amorphous SiO2 with 4.1 F per nm², etch step (*O)2SiF2 + CF3(g) → (*O)SiF2• + *OCF3 (CF3• breaking the Si-O back bond, from the O side), at a site with one Si that starts bonded to F at 1.56, F at 1.58, O at 1.60 and O at 1.61 Å, whose 1.61 Å bond breaks, 1.45 nm² cell by r²SCAN+rVV10 (remark: one patch of a glass that a learned potential made; one site of one small amorphous model; the surface is metastable, as it has a lower form; charges from the smooth valence density) → AIM atomic charge of the reacting O at the TS geometry -1.48 e, AIM atomic charge of the reacting Si at the TS geometry 2.98 e, AIM atomic charge of the reacting C at the TS geometry 2.30 e
baddeleyite-type hafnia, oxygen-site carbon neighboring hafnium-site tin, 4-fold Hf-coordinated O site, mean distance 2.20 Å, total magnetic moment 1 μB for q = -1 and 0 μB for q = -2 by HSE06 (remark: one charge is never the lowest (negative U); the host also self-traps holes; such barriers missed their lab check, and real ones can be far lower) → Marcus barrier for hole capture in charge state -2 1.06 eV
monoclinic zirconium dioxide (space group P21/c), zirconium-site aluminum neighboring oxygen-site chlorine, lowest-energy configuration for each charge state by HSE06 (remark: not checked against measurements) → Ω_rel at q = 0 4.9 Å^3, rate of change of formation energy with (001) in-plane biaxial tensile strain at charge 0 37 meV/%, ∂E_form/∂ε for [100] uniaxial loading with free lateral relaxation, tensile strain positive, charge 0 -17 meV/%
the reaction Ir(MeCp)(chd)* → Ir(cyclo[C(CH2)CHCHCHCH])(chd)* + H* on Ir(211), chd: 1,3-cyclohexadiene by harmonic transition-state theory on RPBE//rev-vdW-DF2 (remark: an adsorbate's ring lies on the surface, and has nearly left its metal) → lg(k_fwd/s⁻¹) at 200 °C -1.2, lg(k_fwd/s⁻¹) at 300 °C 1.3, lg(k_fwd/s⁻¹) at 400 °C 3.1
beta-Ga2O3 (space group C2/m), V on Ga's site, octahedral Ga site, charge +2, no free-carrier scattering, 1e20 defects/cm³, averaged over directions by PBEsol (partly with r²SCAN force constants) + T-matrix and Boltzmann transport (remark: the same calculation in r2SCAN missed its lab check on dopants that give free carriers; the defect's scattering is probably a little low; the change in the bonds probably reaches beyond the atoms calculated) → lattice thermal conductivity κL at 200 K 20.3 W m-1 K-1, lattice thermal conductivity κL at 400 K 10.3 W m-1 K-1, lattice thermal conductivity κL at 600 K 7.04 W m-1 K-1
corundum (aluminum oxide), aluminum-site beryllium, total magnetic moment 1 μB for q = 0 and 0 μB for q = -1 by HISS (remark: such values missed their lab check) → energy released on relaxing charge state 0 from the equilibrium geometry of charge state -1 to its own 1.55 eV, Huang–Rhys S of the final charge state 0 after a vertical transition at the geometry of charge state -1 22, ħΩ (charge 0, 0/-1 configuration coordinate) 62 meV, energy released on relaxing charge state -1 from the equilibrium geometry of charge state 0 to its own 1.70 eV, Huang–Rhys S of the final charge state -1 after a vertical transition at the geometry of charge state 0 23, ħΩ (charge -1, 0/-1 configuration coordinate) 67 meV
4H-silicon carbide, silicon-site magnesium neighboring carbon-site oxygen, 4H polytype, charge -1, spin 1/2, on the hexagonal site of C and the quasi-cubic site of Si, about Cs symmetry, nucleus: O with 2 Si at 1.75 Å and 1 Mg at 2.05 Å, part of the defect, 2.59 Å from the atom with the most spin by PBEsol on HSE06 geometries → ¹⁷O isotropic hyperfine coupling constant -53.5 MHz, anisotropic ¹⁷O hyperfine coupling constant b (A∥ = a + 2b) -2.79 MHz, CQ(¹⁷O) -4.47 MHz, atomic spin population (Voronoi partitioning) 0.031 electrons
wurtzite aluminum nitride (space group P63mc), aluminum-site germanium neighboring aluminum-site yttrium, charge +1, atom: Y with 5 N at 2.14 to 2.90 Å, part of the defect by PBEsol ΔSCF on r²SCAN geometries (remark: such values missed their lab check, which had only other elements) → Y 3d XPS chemical shift vs. Y on the Al site (q = 0) 0.56 eV
clean (100) surface of silicon with buckled dimers in a p(2×2) arrangement, one impact of a neutral 35 eV Ar atom, θi = 0°, aim point 0.1 Å off the centre of the largest gap between the top atoms, impact parameters 2.00 Å to Si (1.4 Å below the top) and 0.10 Å to Si (2.7 Å below the top), T = 0 K, at the instant of maximum force on the projectile by RPBE on r²SCAN geometries (remark: not checked against measurements; one trajectory, not a mean) → system potential energy measured from that of the unperturbed target and the free projectile 18.39 eV
one added water molecule (whole or as two hydroxyls) in amorphous In-Ga oxide (In:Ga = 1:5), at a site beside a void where it rests at charge 0 as two hydroxyls, with O bonded to Ga at 1.97 Å, Ga at 2.12 Å, and O bonded to Ga at 1.93 Å, In at 2.17 Å, Fermi level at the conduction band minimum, against water vapour by HSE06 (remark: a learned potential made the glass; not checked against measurements, and a related check on crystals missed; without dispersion; one site in one model) → formation energy at charge 0 -0.82 eV
non-crystalline In–Ga–Zn oxide with [In]:[Ga]:[Zn] = 4:1:1, O atom (bonded to 2 In and 1 Ga; 2.38 Å from the defect) at interstitial H (charge -1; as a hydroxyl; nearest metals In at 2.6 Å, In at 2.7 Å, In at 2.7 Å, In at 2.7 Å and In at 2.7 Å) by r²SCAN (remark: such values missed their lab check; a learned potential made the glass; the structure isn't a minimum in HSE06; it may ionize in a larger cell; metals trap two of the electrons, and in HSE06 such forms are almost never as stable as charge +1) → nuclear quadrupole coupling constant C_Q of ¹⁷O 4.77 MHz, EFG tensor asymmetry 0.29
Ge(100)-(2×1), with one H on each dimer atom, etch step (*Ge)2Ge(OH)2 + HF(g) → (*Ge)GeF(OH)2 + *GeH (HF breaking the Ge-Ge back bond; once the site has reacted with 1 H2O), 1.28 nm² cell by r²SCAN+rVV10 → Ge-F distance at the transition state (a bond that the reaction forms) 2.06 Å, Ge-H distance at the transition state (a bond that the reaction forms) 1.77 Å, scissile F–H bond length in the transition structure 1.23 angstrom, TS bond distance of the Ge–Ge bond cleaved in the reaction 3.07 angstrom, transition-state imaginary frequency ν‡ (lower limit) 876 1/cm
CuAl (space group C2/m), nitrogen interstitial neighboring the copper vacancy, Cu vacancy at Wyckoff 2a, monoclinic cell with β = 125° by RPBE (remark: not checked against measurements; a lower pair with a displaced host atom isn't counted) → formation energy relative to the most stable N site in the extreme Cu-rich limit, where a native defect has zero formation energy 0.62 eV, formation energy relative to the most stable N site in the extreme Al-rich limit, where a native defect has zero formation energy 0.62 eV, ΔEf relative to the most stable N site (midpoint chemical potentials) 0.62 eV
solid Ru(GeCl3)2(CO)4, molecular crystal, space group P21/c, 2 formula units per primitive cell by rev-vdW-DF2 (remark: this method missed its lab check on differences between like compounds; melting and decomposition are ignored; this method overstates metal-organics' vapor pressures, on average over tenfold; a very soft mode may overstate the entropy and pressure; this functional's sublimation energies depend on the pseudopotentials) → decimal logarithm of the saturated vapour pressure in Pa at 25 °C -1.8, decimal logarithm of the saturated vapour pressure in Pa at 50 °C -0.3, decimal logarithm of the saturated vapour pressure in Pa at 100 °C 2.1, decimal logarithm of the saturated vapour pressure in Pa at 150 °C 4.0, sublimation temperature at 1 Torr vapor pressure 373 K
N out-diffusion at the stepped Mo(321) surface, 6 N* per cell, areal density 10.8 nm⁻², weakest-binding N emerging from its minimum-energy site ≤ 2.15 Å deep to its minimum-energy surface site, other N* staying adsorbed by RPBE + harmonic transition-state theory on rescaled rev-vdW-DF2 geometries and vibrations (remark: not checked against measurements; metastable, as a structure with another adatom moved lies lower; a whole plane shifted sideways, so it may depend on the slab's size) → lg(k/s⁻¹) at 200 °C -0.1, lg(k/s⁻¹) at 300 °C 2.2, lg(k/s⁻¹) at 400 °C 3.9
bare tungsten (110) substrate, band of the antisymmetric W-C stretch of C bonded to O and three W (mixed with the skeletal bend at C bonded to O and three W; the lower in wavenumber of 2 such; one mode per cell) at the reacting site after the step Mo(CO)6 → Mo(CO)5* + CO*, A_cell = 1.1 nm² by PBEsol (remark: not checked against measurements; the product may have lower forms) → infrared intensity per cell for polarization perpendicular to the surface 0.1 km/mol